According to PBEsol, BaScCuSe3 [Cmcm, No. 63] (lattice parameters set to BaScCuS3 values) has a calculated bandgap of 0.23 eV.

At the HSE06 level, Zr2TiPt3GeSi2 [Imm2, No. 44] (applied [010]–[001] shear of +1.5%) shows a calculated smallest valence-to-conduction band gap at the same k-point of 1.871 eV.

At the HSE06 level, BeZnGe2As4 [I-4, No. 82] (applied [100]–[001] shear of +4.5%) shows a calculated bandgap of 1.03 eV.

At the LDA level, InAl3N4 [P3m1, No. 156] (+2.4% equibiaxial strain in (0001)) shows a mean atomic volume of 11.8 Å^3/atom.

According to MACE-MPA-0 (machine-learned potential), Ga2Al2P3Sb [R3m, No. 160] (applied [0001]–[1-100] shear of +6.75%) (remark: without LO-TO splitting) has a highest optical phonon frequency at Γ of 431 1/cm.

At the HSE06 level, NbCu2 [P6/mmm, No. 191] (lattice parameters set to NbAu2 values) shows a DOS within ~0.2 eV of EF of 0.266 states/eV per atom and a ⟨vF⟩ of 5.234 10⁵ m/s.

At the PBEsol level, Sn3Ge3Se4Te2 [Cm, No. 8] shows an incompressibility of 41 GPa.

According to LDA, ZrAuIn [F-43m] (-1.5% biaxial strain in the (111) plane) has a calculated bandgap of 0.45 eV.

According to PET-MAD-S 1.6 (machine-learned potential), LuCuSi [P6_3mc, No. 186] (remark: doubtful) has an incompressibility of 93 GPa.

At the revTPSS level, LaIrAs [I4_1md, No. 109] (-2% equibiaxial strain in (100)) shows a DOS within ~0.2 eV of EF of 0.627 states/eV per atom.

At the PBEsol level, Pd2PtCu [P4/mmm, No. 123] (lattice parameters set to Pd2PtAu values) (remark: without LO-TO splitting) shows a highest optical phonon frequency at Γ of 179 1/cm.

According to rSCAN, RbCu3SSe [P3m1, No. 156] has an E_f of -0.55 eV atom⁻¹.

According to WC, Hf2TaVC4 [Cmmm, No. 65] (lattice parameters set to Hf2TaNbC4 values) has a DOS within ~0.2 eV of EF of 0.436 states/eV per atom.

According to HSE06, W8NbMo [P-1] (-4.5% biaxial strain in the (001) plane) has a mean atomic volume of 15.1 Å^3/atom.

At the PET-OMAD-S+D3(BJ) (machine-learned potential) level, SrO4I2 [Ccce, No. 68] (remark: without LO-TO splitting) shows a highest optical phonon frequency at Γ of 705 1/cm.

At the PET-OMat-S (machine-learned potential) level, LiCd2GaS4 [I-42m, No. 121] shows a lowest zone-center optical phonon frequency (negative if imaginary) of 65.86 1/cm.